With DFT (r2SCAN), we obtain for CsSrPd3Sb3 [C2/m, No. 12] an E_form of -0.71 eV/atom.

Calculations on AgCuZnCl4 [I-4, No. 82] with DFT (r2SCAN) yield an E_form of -0.92 eV/atom.

Calculations on Pd7TlH [F-43m, No. 216] with DFT (r2SCAN) yield an E_form of -0.12 eV/atom.

Calculations on KNO2 (potassium nitrite) [Imm2, No. 44] with DFT (r2SCAN) yield an E_form of -0.98 eV/atom. When KNO2 (orthorhombic) is measured, the formation enthalpy is -0.95823 eV/atom (298.15 K).

Calculations on BaNH (barium imide) [Pnma, No. 62] with DFT (r2SCAN) yield an E_form of -0.73 eV/atom. When BaNH (Fm-3m) is measured, the formation enthalpy is -225 kJ/mol, or -0.777 eV/atom (298 K).

Calculations on ordered Ba0.25Ca0.75Au [P4/mmm, No. 123] with DFT-PBE yield an E_form of -0.76 eV/atom.

With DFT (r2SCAN), we obtain for Cu2CdO4 [Fddd, No. 70] an E_form of -0.77 eV/atom.

Calculations on ScGaSeS2 [P-3m1, No. 164] with r²SCAN+rVV10 yield an E_form of -1.44 eV/atom.